First-principles data

Formula  Case  Functional  Remark  Bond-averaged F-Si ICOHP for added F atoms with Si coordination number 1 [eV]  Mean ICOBI per F–Si bond, added F with 1 Si neighbours
(0001)-oriented β-phase Si3N4 with surface densities of 6.0 F/nm² and 6.0 NH/nm², onto which 1.3 HF/nm² have then adsorbed  1.50 nm² slab cell  r²SCAN+rVV10  a rebuilt layer, which a real surface needn't reach; from a provisional projection  -8.82  0.65
Si0.5Ge0.5(100), with OH on each dimer's Si and H on its Ge, on alternate sides of the row, after replacing 0.8 OH per nm² by F  1.23 nm² slab cell  r²SCAN+rVV10  from a provisional projection; one random arrangement of the alloy  -7.97  0.65
(2×1)-reconstructed Si(100) with one H on every dimer atom after H→F exchange of 0.8 per nm²  1.18 nm² slab cell  r²SCAN+rVV10  from a provisional projection  -7.95  0.65